Calculated properties

At the GGA-PBEsol level, RhPd (space group No. 123) shows a calculated band-gap energy of 0.00 eV.